First-principles data

- beta-N₄Si₃, +0.75% biaxial strain in the (0001) plane: PBEsol (remark: doubtful) CBM effective mass 0.50 m_0 [experiment: N4Si3 (amorphous): electron mass 0.5 m_e (film, approximate value)]
- GeHfO4 (P21/c): PBE (remark: without LO-TO splitting) ω_max(Γ) 773 cm⁻¹
- ordered PtS₀.₅Se₁.₅ (No. 8), +0.8% biaxial strain in the (100) plane: PBE+D3(BJ) a-axis length 11.47 angstrom, unit-cell parameter b 3.753 angstrom, lattice parameter c 6.500 angstrom, ρ_calc 9.488 g/cm3, mean NN distance 2.476 angstrom, minimum first-shell distance around S 2.425 angstrom
- O₆Si₂SnZn (No. 15), +0.75% biaxial strain in the (100) plane: CHGNet 0.3.0 (machine-learned potential) total energy per atom referenced to zero strain 0.401 meV per atom, mean biaxial stress (tension positive) 0.614 GPa
- Cu₂Ni₆PdSn₃ (No. 164), at 4.5 GPa: PBEsol a-axis length 4.159 angstrom, lattice parameter c 10.23 angstrom, ρ_calc 10.20 g/cm3, mean NN distance 2.503 angstrom, minimum first-shell distance around Ni 2.480 angstrom, longest Ni–neighbour distance in the first coordination sphere 3.103 angstrom
- TaNbSi2 (R-3m): revTPSS (remark: doubtful: it includes the strain energy of another functional's geometry) E_form -0.16 eV atom⁻¹
- BN₆Sc₂Y₃ (No. 156): r2SCAN CBM effective mass 0.28 m_0
- HfO₄V (No. 8): PET-OMat-S (machine-learned potential) mean atomic volume 13.6 Å³ per atom
- La2PbHfO6 (R-3): PBE CBM effective mass 2.13 m_0
- Cl₆CsRbTi (No. 216): WC calculated band-gap energy 2.21 eV
- CrO₄Pb (No. 65): PBE magnetic moment 0.33 Bohr magnetons per atom
- Si₄Ti₂W₃ (No. 12): MACE-MPA-0 (machine-learned potential) G_VRH 68.99 GPa, isotropic Young's modulus in the Voigt–Reuss–Hill (VRH) scheme 187.1 GPa, ν (Hill average) 0.356, polycrystalline longitudinal sound velocity 5.644 km/s, aggregate shear-wave velocity V_S 2.670 km/s, Debye temperature derived from elastic moduli 367.0 K